cubic spinel Zn2GeO4 (#227); HSE06; computed direct gap Eg^dir 3.47 eV; vs experiment: Zn2GeO4 (R-3): band gap 4.68 eV
Li2VF5 (#15); HSE06; computed direct gap Eg^dir 3.75 eV; mass density 3.12 g/cm3; formation energy ΔEcp relative to the most competing phases 7 meV per atom